Calculated properties

## Os₂Al₃ (I4/mmm, No. 139), V(Al)–Nᵢ complex, vacancy on the 2a Al site
r2SCAN results
remark: not checked against measurements; a lower pair with a displaced host atom isn't counted; only metastable, as the same atoms are lower as a pair
formation energy above that of the most favorable N site, at the Os-rich extreme where the formation energy of a native defect falls to zero: 2.77 eV
formation energy above that of the most favorable N site, at the Al-rich extreme where the formation energy of a native defect falls to zero: 3.83 eV
ΔEf relative to the most stable N site (midpoint chemical potentials): 3.30 eV

## isolated slab with 8 metal-atom layers built from bulk ferroelectric Pca21 ZrO₂ in the (101) orientation, polar axis c, with 1 HCl taken up on each face per 37 Å² cell, faces named by its polarization as cut
PBEsol on r2SCAN+rVV10 geometries results
remark: not checked against measurements; the film left that phase as it relaxed, and what it became depends on the search; the bare film is only metastable
reaction energy per HCl taken up by the bare film (negative if exothermic): -2.774 eV

## Lu-doped tetragonal (P42/nmc) HfO₂ with Lu on 6.25% of cation sites and compensating vacancies on 1.56% of O sites, clamped to the polar phase's (001) plane at -2% biaxial strain, in its own lowest orientation, one quasi-random Hf30Lu2O63 cell
PBEsol results
remark: the same calculation in r2SCAN+rVV10 missed its lab check
orientationally averaged static dielectric constant, clamped cell: 41.3
clamped static out-of-plane κ for a fourfold axis lying in the film plane: 53.9
lowest principal static dielectric constant at constant strain: 20.6
middle principal static relative permittivity at fixed strain: 44.6
largest principal static relative permittivity ε^S: 58.7

## fluorinated anatase TiO₂(101) (10.3 F nm⁻²), reaction Ti(NMe2)3* + F* + Ga(NMe2)3(g) → Ti(NMe2)4* + GaF(NMe2)2(g) at a top Ti atom (originally bonded to 4 O and 2 F), 1.16 nm² cell
r2SCAN+rVV10 results
remark: not checked against measurements; a state may be metastable
ΔE_uptake of the ligand: 1.17 eV

## Mo(110) surface with a 1/2 ML (2×1) oxygen overlayer in threefold sites, C atom (in C3H3N2; bonded to H, C and N; one of 2 alike) of reacted imidazole (split into C3H3N2 (on Mo) and H (on Mo)), coverage 0.89 per nm²
PBEsol ΔSCF on r2SCAN+rVV10 geometries results
remark: not checked against measurements; other products may be lower
core-level C 1s binding-energy shift (relative to C bonded to H, C and N in gaseous imidazole, a mean over 2 such atoms, after adding the adsorbate-free surface's work function): -0.80 eV

## reconstructed clean β-Si₃N₄(0001), one impact of a neutral 35 eV Ar atom, incident along the normal, aimed at a point 0.1 Å from the middle of the widest gap between the top atoms, on a line that passes 0.24 Å from N 1.7 Å below the top and 1.54 Å from Si 1.9 Å below the top, slab at 0 K, depths below the host's highest atom, negative above it
r2SCAN molecular dynamics results
remark: one trajectory, not a mean
instantaneous projectile kinetic energy (t = 48.2 fs): 0.73 eV
instantaneous projectile kinetic energy (t = 90 fs): 0.27 eV
instantaneous projectile kinetic energy (t = 162.4 fs): 1.30 eV
instantaneous projectile kinetic energy (t = 184.4 fs): 3.00 eV
instantaneous projectile kinetic energy (t = 200.2 fs): 4.05 eV
instantaneous projectile kinetic energy (t = 229.6 fs): 4.35 eV

## p(2×2) asymmetric-dimer reconstruction of clean Ge(100), Cl atom (bonded to Ge of the surface) of reacted Si2Cl6 (split into Cl5Si2 (on Ge) and Cl (on Ge)), coverage 0.78 per nm²
PBEsol ΔSCF on r2SCAN+rVV10 geometries results
remark: its lab check passed, but had no case like this; other products may be lower
Cl 2p3/2 BE (vs. E_vac of the adsorbate-free surface, one-point calibration to experiment): 203.07 eV

## hydroxylated w-ZnO(0001) with a bridging OH coverage of 5.6 nm⁻², surface Zn atom (bonded to 5 O; 1.1 Å below the adsorbate-free surface's top heavy atom) beside intact adsorbed N2H4, coverage 0.92 per nm²
r2SCAN ΔSCF on r2SCAN+rVV10 geometries results
remark: the slab has an unscreened polarization field; the slab's own field lowers the top's lines by roughly 0.2 eV against the substrate's; its calibration, in a metal, may not carry over; a bond of the surface opens
Zn 2p3/2 BE (vs. E_vac of the adsorbate-free surface, one-point calibration to experiment): 1024.21 eV

## amorphous InGaZnO_x (In/Ga/Zn molar ratio 1/4/1), O atom (bonded to 1 In, 1 Ga and 1 Zn; 3.44 Å from the defect) at an O vacancy with one H 2.0 Å away (charge -1; as H on metal; the missing O was bonded to 1 In and 2 Ga; the metals nearest to the vacant site are Ga at 1.5 Å, In at 1.6 Å, Ga at 2.3 Å, Ga at 3.3 Å and Zn at 3.6 Å)
HSE06 on r2SCAN geometries results
remark: such values missed their lab check; a learned potential made the glass; metals trap two of the electrons, and in HSE06 such forms are almost never as stable as charge +1
electric quadrupole coupling constant C_Q of the O-17 nucleus: 4.06 MHz

## InP (F-43m) with Ca on 6.25% of the In sites (1.2×10²¹ cm⁻³), periodic array of neutral dopants, at the undoped r2SCAN+rVV10 lattice, no spin-orbit coupling
TASK on r2SCAN geometries results
remark: not checked against measurements
doping-induced valence band edge shift (aligned at the host cores): 0.035 eV
retained spectral weight at the valence band maximum (VBM): 95 %
projection of the VBM state onto Ca: 2.6 %
doping-induced conduction band edge shift (aligned at the host cores): 0.190 eV
spectral weight PKm(k) of the conduction band edge state: 89 %
projection of the CBM state onto Ca: 0.1 %

## pristine platinum (111) substrate, C atom (in C11H10Co2O5; bonded to O and Co; C-O 1.14 Å, C-Co 1.75 Å) of the adsorbed product of the step CCTBA → CO* + C11H10Co2O5* (CCTBA dissociates at its Co-C bond), coverage 0.94 per nm²
r2SCAN+rVV10 results
remark: the program warned about the relaxation's electronic state; the product may have lower forms
height relative to the topmost heavy atom of the surface before adsorption: 3.1 Å

## Lu₂Ni₂In (Cmmm, No. 65), with the a axis shorter than b
PBEsol + Boltzmann transport results
remark: the same calculation in r2SCAN missed its lab check
phonon-limited electrical resistivity along a at 295 K: 10.0 μΩ-cm
ρph along the b axis at 295 K: 31.8 μΩ-cm
c-axis phonon-limited resistivity at 295 K: 12.6 μΩ-cm
ρph,avg at 295 K (average over directions): 14.3 μΩ-cm

## Dy$_{2}$O$_{3}$ (Ia-3, #206), Ru-for-Dy substitution, at the 8a Wyckoff position with 6 O nearest neighbours, average distance 2.28 Å
r2SCAN with HSE06 band edges results
remark: such peaks were too low in GaN
emission peak energy for radiative hole capture in charge state 0: 2.23 eV

## reaction Ru(cod)(CO)3* + O* → Ru(CO)3* + cyclo[CH(O)CH2CH2CHCHCH2CH2CH]* on Ru(0001) precovered with 7.5 O per nm², 1.59 nm² cell, cod: 1,5-cyclooctadiene
harmonic transition-state theory on r2SCAN+rVV10//rev-vdW-DF2 results
remark: the same calculation in rev-vdW-DF2 missed its lab check on clean surfaces' barriers; a ligand is bound by another atom than usual; the barrier may be far too high, as the path may not begin at the reactant's lowest pose; the path's real top is probably higher; only an estimate, as no saddle converged; may be too fast, as any rise to the separated fragments isn't counted
log10 of the forward rate constant in site⁻¹ s⁻¹ at 200 °C and unit coverages: -26.0
log10 of the forward rate constant in site⁻¹ s⁻¹ at 300 °C and unit coverages: -18.6
log10 of the forward rate constant in site⁻¹ s⁻¹ at 400 °C and unit coverages: -13.5

## Ti(CH₃)Cl₃* → Ti(CH₃)Cl₂* + Cl* step on Al-terminated Al₃Ti(110) at a CH₃ precoverage of 7.1 nm⁻², 1.4 nm² cell
harmonic transition-state theory on r2SCAN+rVV10//rev-vdW-DF2 results
remark: the same calculation in rev-vdW-DF2 missed its lab check on clean surfaces' barriers; the layer has a lower arrangement that the search missed; the surface itself rearranges; the layer rearranges into a higher form than its reference, and a lower one may exist; the search may have missed a lower arrangement of the layer; the layer is metastable; a lower path may have been missed; only an estimate, as no saddle converged; may be too fast, as any rise to the separated fragments isn't counted
log10 of the reactive uptake coefficient at 300 °C, excluding site blocking by the layer: -16.5

## amorphous Ga-Zn-O with Ga:Zn = 1:2, Zn atom (bonded to 4 O; 3.73 Å from the defect) at an O vacancy with one H 3.9 Å away (charge -1; as H on metal; the missing O was bonded to 1 Ga and 3 Zn; the metals nearest to the vacant site are Zn at 1.5 Å, Zn at 1.6 Å, Zn at 1.8 Å, Zn at 2.0 Å and Zn at 3.3 Å)
r2SCAN results
remark: not checked against measurements; a learned potential made the glass; metals trap two of the electrons, and in HSE06 such forms are almost never as stable as charge +1; without the cell's charged background, about 0.2 eV higher per unit of positive charge; with the core hole its sign may differ
initial-state Zn 1s core-level binding energy shift relative to the Zn average in the defect-free film: -0.19 eV
initial-state zinc 1s core-electron binding energy minus that of the same atom without the defect: -0.31 eV

## bixbyite In₂O₃, Fᵢ–Ga(In) complex, charge 0, spin 1/2, on the In site with 6 O at a mean 2.18 Å, about C1 symmetry, nucleus: O with 1 Ga at 1.95 Å and 2 In at 2.24 to 2.32 Å, with the most spin
PBEsol on HSE06 geometries results
isotropic ¹⁷O HFCC: -30.1 MHz
uniaxial hyperfine constant b of the oxygen-17 nucleus (A∥ = a + 2b): -101 MHz
e²qQ/h for ¹⁷O: -8.82 MHz
Voronoi atomic spin population ρ: 0.669 electrons

## the reaction MoO2Br2* + Si* → MoO2Br* + SiBr* on Si-terminated Mo5Si3(110)
harmonic transition-state theory on rev-vdW-DF2 results
remark: this method missed its lab check on barriers
log10 of the forward rate constant in site⁻¹ s⁻¹ at 200 °C and unit coverages: 2.9
log10 of the forward rate constant in site⁻¹ s⁻¹ at 300 °C and unit coverages: 4.7
log10 of the forward rate constant in site⁻¹ s⁻¹ at 400 °C and unit coverages: 6.0
log10 kb (s⁻¹ per site, unit coverages) at 300 °C: -0.4

## W(110) surface with a 1/2 ML (2×1) oxygen overlayer in threefold sites, surface W atom (bonded to O and 10 W, and to O of the adsorbate; 1.2 Å below the adsorbate-free surface's top heavy atom; one of 2 alike) beside reacted HCOOH (split into CH2O (on W) and O (on W)), coverage 0.88 per nm²
PBEsol ΔSCF on r2SCAN+rVV10 geometries results
remark: its lab check passed, but had no case like this; other products may be lower
W 4f7/2 binding energy (referenced to the Fermi level, calibrated to one measured line): 31.66 eV
ΔBE(W 4f7/2) vs. the substrate peak: 0.27 eV

## sinoite (Si₂N₂O), B(Si)–B(Si) complex, charge -1, spin 1/2, about C1 symmetry, nucleus: N with 1 B at 1.59 Å and 2 Si at 1.71 to 1.73 Å, 2.64 Å from the atom with the most spin
r2SCAN on HSE06 geometries results
remark: in a test radical the isotropic part was over 25% off the all-electron value
¹⁴N isotropic hyperfine coupling constant: 6.92 MHz
nitrogen-14 anisotropic hyperfine parameter (A∥ − a)/2: 2.25 MHz

## amorphous Ga-Zn-O with Ga:Zn = 2:1, Zn atom (bonded to 4 O; 3.41 Å from the defect) at an O vacancy with one H 3.0 Å away (charge -1; as H on metal; the missing O was bonded to 2 Ga and 2 Zn; the metals nearest to the vacant site are Ga at 1.1 Å, Ga at 1.7 Å, Zn at 2.5 Å, Ga at 3.2 Å and Zn at 3.4 Å)
r2SCAN results
remark: not checked against measurements; a learned potential made the glass; metals trap two of the electrons; includes a lasting rearrangement of the glass; without the cell's charged background, about 0.2 eV higher per unit of positive charge; with the core hole its sign may differ
initial-state Zn 1s core-level binding energy shift relative to the Zn average in the defect-free film: 0.06 eV
initial-state zinc 1s core-electron binding energy minus that of the same atom without the defect: 0.08 eV

## hydroxylated α-cristobalite SiO₂(101) (single silanols, 4.9 OH/nm²), reaction O-Si(OEt)3* + NH2 → O-Si(OEt)2(OCHMe)* + NH3 (hydrogen abstraction by a radical; following O-H* + Si(OEt)4 → O-Si(OEt)3* + EtOH; the grafted Si is bonded to one O of the surface), 1.63 nm² cell
HSE06-D3(BJ)//r2SCAN+rVV10 results
remark: not checked against measurements; no other adsorption site was searched
reactant adsorption energy (negative if bound): -0.15 eV

## amorphous In-Zn-O with In:Zn = 1:2, O atom (bonded to 1 In and 4 Zn; 3.07 Å from the defect) at an O vacancy holding one H (charge +1; as H on metal; the missing O was bonded to 2 In and 2 Zn; nearest metals Zn at 1.9 Å, In at 2.1 Å, In at 2.2 Å, Zn at 2.7 Å and Zn at 3.4 Å)
r2SCAN results
remark: not checked against measurements; a learned potential made the glass; includes a lasting rearrangement of the glass; without the cell's charged background, about 0.2 eV higher per unit of positive charge; with the core hole its sign may differ
initial-state O 1s core-level binding energy shift relative to the O average in the defect-free film: -0.27 eV
initial-state oxygen 1s core-electron binding energy minus that of the same atom without the defect: -0.16 eV

## Pt₂Al₃ (P-3m1, No. 164), freestanding (0001) thin film (t = 2.08 nm), 20 atomic layers, both faces Al-terminated and cut 0.97 Å above the next Pt layer
r2SCAN results
relaxed d_1,2 (top layer = 1): 0.827 Å
relaxed d_2,3 (top layer = 1): 0.804 Å
relaxed d_3,4 (top layer = 1): 0.992 Å

## Pr-doped polar orthorhombic ZrO₂ (Pca2₁) with Pr on 6.25% of cation sites and charge-compensating vacancies on 1.56% of O sites, stress-free, one quasi-random Zr30Pr2O63 cell, uniform polarization reversal with the polar and spacer layers swapping roles
LDA results
remark: not checked against measurements
switching barrier Eb: 29.5 meV per formula unit
ΔE(reversed − initial), same dopant site occupancy: 23.6 meV per formula unit
c-axis spontaneous polarization, half the polarization change on switching: 48.1 μC/cm²

## Mn/Rh(110) (single adatom)
r2SCAN+rVV10 results
remark: this method missed its lab check on barriers; the slab's magnetism may be an artefact
ΔE_hop, easy direction: 0.299 eV
hopping diffusion barrier along the second easiest direction: 1.244 eV
exchange diffusion barrier with a surface atom: 0.656 eV

## GaP (F-43m, No. 216), substitutional Mg on the Ga site at the P-core 30° Shockley partial, Burgers vector 1/6⟨112⟩, line along ⟨110⟩, glide plane (111), core structure: glide set, with its core atoms paired along the line, one defect per 15.4 Å of line
r2SCAN results
remark: this method missed its lab check in Si; includes the potential of a charged line, which depends on the cell
binding energy to the dislocation in charge state -1 (positive = attractive): 0.68 eV

## InP, Au(In) center, charge +1, spin 3/2, about Td symmetry, nucleus: In with 4 P at 2.56 to 2.57 Å, 8.33 Å from the atom with the most spin, mean of 12 alike
r2SCAN on HSE06 geometries results
remark: the ground state is unsure; the isotropic part lacks core polarization; in a test radical the isotropic part was over 25% off the all-electron value
A_iso(¹¹⁵In): -1.43 MHz
anisotropic ¹¹⁵In hyperfine interaction constant b (A∥ = a + 2b): 0.65 MHz

## amorphous Ga-Zn-O with Ga:Zn = 1:1, O atom (of a hydroxyl; neighbours Ga at 1.93 Å (which has 5 O), Zn at 2.02 Å (5 O), Zn at 2.14 Å (4 O); H at 0.983 Å; 0.98 Å from the defect) at interstitial H (charge +1; as a hydroxyl; nearest metals Zn at 2.3 Å, Ga at 2.6 Å, Ga at 2.6 Å, Zn at 2.6 Å and Zn at 2.7 Å)
r2SCAN with a full core hole results
remark: such values missed their lab check; a learned potential made the glass
ΔE_onset (O K-edge XAS, relative to the same atom without the defect): 1.73 eV
O K-edge absorption centroid shift relative to the same atom without the defect: 1.00 eV

## reaction Co(iPr-dad)2* → Co(CH3CH(CH3)NCHCNCH(CH3)CH3)(iPr-dad)* + H* on Co/Si-terminated CoSi(100) precovered with 20.5 Co per nm², 1.56 nm² cell, iPr-dad: 1,4-diisopropyl-1,4-diazabutadiene
RPBE//rev-vdW-DF2 results
remark: the surface itself rearranges; may include the slab's own magnetism; DFT didn't follow the whole path; it binds differently on the clean surface
ETS(covered) − ETS(clean), both relative to the gas phase: -0.55 eV

## NiSi (Pnma, No. 62), Os in solid solution, rich limits set by the pure elements or spontaneous vacancies, ignoring other compounds
r2SCAN results
remark: not checked against measurements
Q_int (equilibrium, Ni-rich, from the most stable site): 4.06 eV
Q_int (equilibrium, Si-rich, from the most stable site): 5.01 eV

## bare AlN(10-10) surface, neutral As atom on N's site, 1.23 nm² cell
r2SCAN+rVV10 results
average As–host bond length in the topmost atomic layer: 2.41 Å
d_mean of the As–host bonds, As in the 2nd atomic layer: 2.37 Å
average arsenic–host bond distance in the fourth atomic layer: 2.41 Å
mean As-host bond distance (As in the 6th atomic layer): 2.40 Å